[DFT-LDA] Au6Cu7 [R-3m], (10-11) surface, 4.2 Å film (remark: doubtful): density of states within about 0.2 eV of the Fermi level = 0.281 states/eV per atom
[r²SCAN] Ir₂Rh [I4₁/amd], (001) slab, 11.4-Å-thick slab: density of states within about 0.2 eV of the Fermi level = 1.099 states/eV per atom
[vdW-DF-cx] Pt₂AuAg₃ [P3̄m1], (0001) slab, 7.1-Å-thick slab: density of states within about 0.2 eV of the Fermi level = 0.411 states/eV per atom
[vdW-DF-cx] Ca3Zn [Pnma], (010) surface, 9.9 Å film: density of states within about 0.2 eV of the Fermi level = 0.999 states/eV per atom
[r²SCAN] Mn₄CoAl₅ [P4/mmm], (110) slab, 7.8-Å-thick slab: density of states within about 0.2 eV of the Fermi level = 0.519 states/eV per atom, largest spin moment on one atom = 3.825 μB
[GGA-PBEsol] CaMnAsH [P4/nmm], (100) slab, 5.7-Å-thick slab: density of states within about 0.2 eV of the Fermi level = 0.406 states/eV per atom, spin polarisation near the Fermi level = -31.48 %, largest spin moment on one atom = 2.807 μB
[r2SCAN-L] La₄Br₅Cl [C2/m]: density of states within about 0.2 eV of the Fermi level = 0.449 states/eV per atom
[r²SCAN] Hf₃FeRh₂ [P4/mmm], (110) slab, 8.8-Å-thick slab (remark: doubtful): density of states within about 0.2 eV of the Fermi level = 0.541 states/eV per atom, largest spin moment on one atom = 1.951 μB
[SG4] YZn2Ge2 [Cmcm], (110) surface, 7.8 Å film: density of states within about 0.2 eV of the Fermi level = 0.428 states/eV per atom
[r²SCAN] ScTiCo₂ [Fm3̄m], (110) slab, 6.4-Å-thick slab (remark: doubtful): density of states within about 0.2 eV of the Fermi level = 0.819 states/eV per atom, spin polarisation near the Fermi level = -17.36 %, largest spin moment on one atom = 1.134 μB
[SG4] Ag₃Cu [P6₃/mmc], (0001) slab, 9.1-Å-thick slab: density of states within about 0.2 eV of the Fermi level = 0.222 states/eV per atom
[DFT-LDA] TiMo3Ga2C2 [P3m1]: density of states within about 0.2 eV of the Fermi level = 0.467 states/eV per atom